{"formula": "hydroxylated hexagonal La2O3(0001) (10.0 OH/nm²)", "case": "Cl atom (bonded to Hf, and to 2 La of the surface) of intact adsorbed HfCl4, coverage = 0.83/nm2", "xc": "r2SCAN on r2SCAN+rVV10 geometries", "remark": "one of several forms of this termination; the surface is metastable, as it has a lower form; a bond of the surface opens", "ground-state q_Bader(Cl) [e]": -0.74}
{"formula": "bare Pt(111)", "case": "Cl atom (bonded to Hf, and to Pt of the surface; one of 3 alike) of intact adsorbed HfCl4, coverage 0.94 per nm²", "xc": "r2SCAN on r2SCAN+rVV10 geometries", "ground-state q_Bader(Cl) [e]": -0.49, "atoms-in-molecules (AIM) charge on Cl with the core vacancy present and its charge counted [e]": 0.01, "Bader electrons gained by the adsorbate upon core-hole creation (overestimates the charge transfer)": 0.59, "range (max − min) of Cl 2p3/2 shifts over like atoms in the initial-state approximation [eV]": 0.05}
{"formula": "bare GaN (10-10) substrate", "case": "Cl atom (bonded to Cl) of intact adsorbed Cl2, coverage = 1.01/nm2", "xc": "r2SCAN on r2SCAN+rVV10 geometries", "remark": "at best metastable, as a reacted form is lower; less sure, as electrons probably drifted into a level that the hole pulls down", "atoms-in-molecules (AIM) charge on Cl with the core vacancy present and its charge counted [e]": 0.20, "Bader electrons gained by the adsorbate upon core-hole creation (overestimates the charge transfer)": 0.55}
{"formula": "bare GaAs (110) substrate", "case": "Cl atom (bonded to Cl) of intact adsorbed Cl2, coverage = 0.74/nm2", "xc": "r2SCAN on r2SCAN+rVV10 geometries", "remark": "at best metastable, as a reacted form is lower", "ground-state q_Bader(Cl) [e]": -0.27}
{"formula": "wurtzite ZnO(10-10) fluorinated to 11.9 F/nm²", "case": "Cl atom (bonded to Hf; Cl-Hf 2.41 Å) of intact adsorbed HfCl4, coverage = 0.75/nm2", "xc": "r2SCAN on r2SCAN+rVV10 geometries", "remark": "the surface is metastable, as it has a lower form; at best metastable, as a reacted form is lower; a bond of the surface opens", "ground-state q_Bader(Cl) [e]": -0.63, "atoms-in-molecules (AIM) charge on Cl with the core vacancy present and its charge counted [e]": 0.06, "Bader electrons gained by the adsorbate upon core-hole creation (overestimates the charge transfer)": 0.22}
{"formula": "a-Al2O3 (7.2 F/nm²)", "case": "Cl atom (in Cl2HSi; bonded to Si; one of 2 alike) of reacted SiHCl3 (split into Cl2HSi (on O) and Cl (on Al)), coverage = 0.90/nm2", "xc": "r2SCAN on r2SCAN+rVV10 geometries", "remark": "one small patch, and a learned potential made the glass; the surface is metastable, as it has a lower form; other products may be lower", "ground-state q_Bader(Cl) [e]": -0.70, "atoms-in-molecules (AIM) charge on Cl with the core vacancy present and its charge counted [e]": 0.06, "Bader electrons gained by the adsorbate upon core-hole creation (overestimates the charge transfer)": 0.13}
{"formula": "(101)-oriented α-cristobalite SiO2 with a single-silanol surface concentration of 4.9 × 10¹⁴ cm⁻²", "case": "Cl atom (bonded to 2 Ga) of intact adsorbed Ga2Cl6, coverage = 0.61/nm2", "xc": "r2SCAN on r2SCAN+rVV10 geometries", "remark": "partly dissociated, with a bond stretched by over 18%", "ground-state q_Bader(Cl) [e]": -0.56, "atoms-in-molecules (AIM) charge on Cl with the core vacancy present and its charge counted [e]": 0.07, "Bader electrons gained by the adsorbate upon core-hole creation (overestimates the charge transfer)": 0.08}